Computed values

Cu on the C site (Cu_C) in 4H-CSi (4H, C(k) site, neutral charge state, 3 unpaired electrons, direction-averaged) was studied in r²SCAN + T-matrix and Boltzmann transport (remark: this method missed its lab check; leaves out scattering by the defect's spin or reorientation), where its defect concentration n_d that lowers κ_L by 10% at 300 K equals 1.6e+18 cm^-3 and its defect concentration n_d that lowers κ_L by 50% at 300 K equals 5.2e+19 cm^-3.